Calculated properties

Within r2SCAN+rVV10, one H2 molecule in Al2SiO5 in the amorphous state (in the ring of 5 Al, 1 Si and 6 O forming one cell's limiting constriction, whose centre lies 1.75 Å from the nearest atom of the undistorted network, shortest contact 1.90 Å for H···O) (remark: a learned potential made the glass) is found to have a length of the diffusive jump over the energy barrier of 4.7 Å, a greatest start-to-end displacement of an atom of the glass matrix in the activated hop of 0.2 Å, a barrier height of that single hop above the higher of its two minima, at coarser numerical settings of 0.71 eV and a diffusion barrier of that individual hop from its more stable site, with coarser settings of 0.95 eV.
Within LDA, charge-compensated Ga-doped tetragonal Hf0.5Zr0.5O2 (P42/nmc) with Ga on 6.25% of cation sites and vacancies on 1.56% of O sites (coherent with the (111) plane of the polar phase at 0% biaxial strain, in its own most stable orientation, one SQS supercell (Hf15Zr15Ga2O63)) (remark: not checked against measurements; the tetragonal cell is distorted, and is tetragonal only on average) is found to have a minimum pseudocubic lattice parameter of 5.008 Å, an intermediate pseudo-cubic cell parameter of 5.018 Å and a longest pseudocubic lattice parameter of 5.114 Å.
Within HSE06, a substitutional magnesium dopant in silicon-I (net magnetization 1 μB (q = -1), 0 μB (q = -2)) is found to have a (-1/-2) thermodynamic transition level above the valence band edge of 0.78 eV and a (-1/-2) thermodynamic transition level below the conduction band edge of 0.36 eV.
gaseous [InH3]2 (name: indium trihydride dimer) was studied in ωB97X-D3(BJ), where its Hirshfeld (stockholder) charge of each In atom equals 0.38 e, its least positive hydrogen partial atomic charge (Hirshfeld) equals -0.13 e and its maximum H partial atomic charge (Hirshfeld) equals -0.12 e.
Mg on Si's site next to P on Si's site in β-Si3N4 [P63/m] (charge 0, C1 symmetry, local vibrational mode: the only one, mainly a stretch of N-P) was studied in r2SCAN, where its fraction of the mode's kinetic energy on one N atom 1.57 Å from the defect P atom equals 0.70 and its fraction of the mode's kinetic energy localized on the defect's P atom equals 0.15.
Within HSE06 on r2SCAN geometries, an extra Cu atom in amorphous SiOₓ with x = 1.75 (charge +1, Fermi level at mid-gap, mean over cells' lowest sites) (remark: not checked against measurements; the glass is a bond-switching model) is found to have an incorporation energy relative to an isolated Cu atom of -0.76 eV.
Within HSE06 ΔSCF on r2SCAN+rVV10 geometries, a Cl atom (no bond to the surface; accepting 2 H bonds from N, accepting an H bond from O) of reacted HCl (split into Cl (with no bond to the surface) and H (on N)) on amorphous Si2N2O with 1.7 NH2, 3.4 OH and 3.4 NH per nm² (coverage = 0.85/nm2) (remark: not checked against measurements; one small patch, and a learned potential made the glass; the surface is metastable, as it has a lower form; other products may be lower) is found to have a Cl 2p3/2 BE shift (reference: Cl attached to H in HCl vapor) of -5.48 eV.
Within HSE06, an O vacancy in amorphous In-Ga-Zn oxide (In:Ga:Zn = 5:1:6) (162-atom sample no. 1) (remark: a learned potential made the glass; not checked against measurements; the highest saddle's energy is only estimated) is found to have a long-range migration enthalpy Em from the ground-state site, q = +2 of 1.22 eV.
An O atom (neighbours Ga at 1.85 Å (which has 4 O), Zn at 2.05 Å (5 O), In at 2.17 Å (5 O), In at 2.42 Å (5 O)) in InGaZnO4 in the amorphous state (melt-quench model no. 6, without defects) was studied in HSE06 ΔSCF on r2SCAN geometries (remark: not checked against measurements; a learned potential made the glass), where its O 1s core-level shift (CLS) from the mean O binding energy in the pristine film equals 0.16 eV.
Within PBEsol, Ru adatom at a close-packed Rh(100) step (remark: functionals disagree on its spin) is found to have a relative energy of the lower-edge step site (terrace = 0) of -0.474 eV.
Interstitial Ag in α-quartz SiO2 [P3221] (net spin 1 μB at charge 0 and 0 μB at charge -1, in a metastable form at charge 0) was studied in r2SCAN (remark: one charge is never the lowest (negative U); such barriers missed their lab check, and real ones can be far lower), where its classical electron-capture energy barrier from the crossing of the configuration-coordinate curves, initial charge 0 equals 1.29 eV, its Marcus activation energy for electron capture by the defect in charge state 0 equals 1.43 eV and its non-radiative hole-capture barrier by Marcus theory, starting from charge state -1 equals 0.96 eV.
Within r2SCAN-D4//ωB97X-D3(BJ), the gas-phase dissociative ionization e⁻ + ZrCpBr3 → ZrCpBr2⁺ + Br + 2 e⁻ (remark: not checked against measurements) is found to have a thermochemical threshold at 0 K of 10.92 eV.